DFT results

Task: estimate the r2SCAN+rVV10 result for In2TeS (space group #31).
Answer: volumetric mass density 5.71 g/cc and cohesive energy 3.23 eV per atom

Q: What does r2SCAN meta-GGA give for AgHf2IrTe4 (space group #227)?
A: The calculated bandgap energy is 0.00 eV.

Task: estimate the r2SCAN meta-GGA result for Cs5Cu4O9 (space group Immm).
Answer: highest magnetic moment on any atom 0.89 μ_B, magnetization 0.00 T and E(lowest non-FM order) − E(FM) -56 meV per magnetic atom

Task: estimate the r2SCAN+U+rVV10 result for Na2TiCl4 (space group Pbam).
Answer: volumetric mass density 2.50 g/cc and signed distance to the hull of all other phases (positive above) 8 meV atom⁻¹

Q: What does r2SCAN+U+rVV10 give for Fe5O3Br9 (space group #8)?
A: The volumetric mass density is 3.61 g/cc and the signed distance to the hull of all other phases (positive above) is 157 meV atom⁻¹.

Task: estimate the r2SCAN+rVV10 result for Ge(AsO4)(OH)·H2O (space group #2).
Answer: calculated direct band gap 4.21 eV

Q: What does r2SCAN+rVV10 give for Zr2NbBr6 (space group P-1) (no spin)?
A: The calculated bandgap energy is 0.35 eV.

Task: estimate the a test of r2SCAN+rVV10's magnetic order (no splitting calculated) result for AgCoCl3 (space group #155).
Answer: average altermagnetic splitting ⟨ΔE⟩ from HSE06 0.000 eV

Task: estimate the r2SCAN+rVV10 result for Ag2SnTe2 (space group #166).
Answer: volumetric mass density 7.08 g/cc, signed distance to the hull of all other phases (positive above) 58 meV atom⁻¹ and cohesive energy 3.07 eV per atom

Q: What does r2SCAN+D4 give for (PH3S)(PH3Se) (space group #160)?
A: The cell volume per atom is 13.8 Å³ per atom.

Q: What does r2SCAN meta-GGA give for CoNi4As2 (space group Pnnm)?
A: The cell volume per atom is 12.7 Å³ per atom.

Task: estimate the HSE06 hybrid DFT result for RbSrBi (space group #129).
Answer: calculated direct band gap 1.24 eV

Q: What does r2SCAN+U give for FeRuO4 (space group P21/c)?
A: The highest magnetic moment on any atom is 3.92 μ_B, the magnetization is 0.00 T and the E(lowest non-FM order) − E(FM) is -46 meV per magnetic atom.

Q: What does r2SCAN meta-GGA give for La2HfO5 (space group #15) (no spin)?
A: The ΔHf is -3.75 eV per atom.

Q: What does r2SCAN+U give for Ag4Fe3O7 (space group R-3)?
A: The cell volume per atom is 12.7 Å³ per atom.

Task: estimate the r2SCAN+rVV10 result for LiH6AsO6 (space group #146).
Answer: net spin moment 0.00 Bohr magnetons per atom